First-principles data

| formula | space group | theory | electron effective mass [electron masses] |
|---|---|---|---|
| Cd5S2Se2Te | R3m | r2SCAN meta-GGA | 0.10 |
| BaRbSb | P6_3/mmc | HSE06 hybrid DFT | 0.21 |
| SrLaPS | R3m | r2SCAN+SOC | 0.39 |
| Pb2HgMgP4 | I-4 | MVS | 0.07 |